Task: estimate the PET-OMAD-S (machine-learned potential) result for Ge₇C₃ (Cm).
Answer: cell volume per atom 15.8 Å^3/atom

Task: estimate the PBEsol result for a freestanding sheet of PbI₂ (biaxially strained in plane by -0.5%).
Answer: computed energy band gap 2.46 eV

Q: What does r²SCAN give for Ag₃Ta₂ (I4/mmm) (lattice fixed to that of Ta₂Cu₃)?
A: The D(E) averaged from about 0.2 eV below to about 0.2 eV above E_F is 0.624 states/eV per atom.

Q: What does PBEsol give for TiV2NbO8 (P2/m) (at 2.5 GPa)?
A: The D(E) averaged from about 0.4 eV below to about 0.4 eV above E_F is 0.503 states/eV per atom, the spin polarisation of the electronic states near the Fermi level is 83.34 % and the highest spin magnetic moment among all atomic sites is 1.220 μ_B.

Task: estimate the LDA result for SiO₂ (P6₃22) (under uniaxial strain of -0.8% in the [112̄0] direction) (remark: doubtful).
Answer: directionally averaged hole effective mass (harmonic mean) 1.618 m0

Q: What does PBEsol+DMFT give for HfTi2Cr2N5 (R3m) (+0.8% biaxial strain in the (0001) plane)?
A: The largest screened d-shell local moment in the paramagnetic phase is 2.639 μ_B and the max. instantaneous d moment is 2.925 μ_B.

Q: What does PBEsol+DMFT give for Ti3Se4 (C2/m)?
A: The largest screened d-shell local moment in the paramagnetic phase is 0.489 μ_B, the max. instantaneous d moment is 1.599 μ_B and the quasiparticle mass enhancement factor m*/m_b is 1.387.

Q: What does r²SCAN give for Sn₆Mn (Cmcm)?
A: The D(E) averaged from about 0.4 eV below to about 0.4 eV above E_F is 0.518 states/eV per atom, the spin polarisation of the electronic states near the Fermi level is -6.24 % and the highest spin magnetic moment among all atomic sites is 3.631 μ_B.

Task: estimate the PBEsol result for Cu4In2Sn (R-3m) (at 6 GPa).
Answer: cell volume per atom 15.9 Å^3/atom

Q: What does PBEsol give for MgCoIrSn (F-43m)?
A: The cell length a is 6.186 Å, the mass density is 11.06 g/cm^3, the mean nearest-neighbor separation is 2.679 Å, the minimum first-shell coordination distance d_min of Ir is 2.679 Å and the maximum distance from Ir to its first-shell neighbors is 2.679 Å.

Q: What does SevenNet-l3i5 (machine-learned potential) give for Rh₄Sb₄SeS₃ (R3) (+3% (0001) biaxial strain)?
A: The E_strained − E_unstrained is 14.03 meV per atom and the mean biaxial stress (tension positive) is 3.789 GPa.

Q: What does LDA give for TiSiC₂ (P6₃mc) (under uniaxial strain of -1.5% in the [112̄0] direction)?
A: The electron effective mass is 0.64 m0.